{"compound": "amorphous SiO2 surface bearing 4.1 OH groups per nm²", "system": "Si2Cl6 adsorbed, surface cell area 1.45 nm²", "method": "transition-state theory on optB88-vdW//r2SCAN+rVV10", "remark": "not checked against measurements; one patch of a glass that a learned potential made; the slab has a lower form", "Arrhenius parameter Ea of molecular desorption at 250 °C [eV]": 0.91, "lg(k_des/s⁻¹), molecular desorption, T = 150 °C": 6.1, "lg(k_des/s⁻¹), molecular desorption, T = 250 °C": 8.2, "lg(k_des/s⁻¹), molecular desorption, T = 350 °C": 9.6, "lg(k_des/s⁻¹), molecular desorption, T = 450 °C": 10.6}